At the DFT (PBE) level, MnLi2F6 (P-31c) (+1.5% [0001] uniaxial strain) shows a computed band gap of 2.46 eV. At the CHGNet 0.3.0 (machine-learned potential) level, Pb2HfRuO6 (I4/m) (+1.2% biaxial strain in the (110) plane) shows a volume of 13.6 Å³/atom. According to DFT (PBE), a sheet of Sn2Ge2Se5S3 (-2.4% biaxial strain in its plane) (remark: doubtful) has an ionization energy of 5.58 eV. At the Tersoff (force field) level, GeSi2 (C2/m) (biaxially strained by -3% in the (001) plane) shows an energy relative to the unstrained cell of 20.93 meV/atom and a mean in-plane stress, positive in tension of -5.491 GPa. At the DFT (PBEsol) level, a sheet of Sc4S3Se3 shows a computed smallest direct gap of 1.540 eV. At the DFT (PBEsol) level, ordered AgCl0.8Br0.2 (C2/m) (biaxially strained by +1.5% in the (001) plane) shows an energy relative to the unstrained cell of 1.104 meV/atom and a mean in-plane stress, positive in tension of 0.597 GPa. At the DFT (PBEsol) level, GeHfO4 (P-42_1m) shows a lowest optical phonon at the zone centre (negative if imaginary) of 91.21 cm⁻¹, a mean electronic relative permittivity of 4.715, a long-wavelength refractive index (mean over directions) of 2.171 and a birefringence (extraordinary less ordinary index) of 0.119. At the DFT (r2SCAN) level, LiFe2OF5 (Pc) shows a largest spin moment on one atom of 4.130 μB.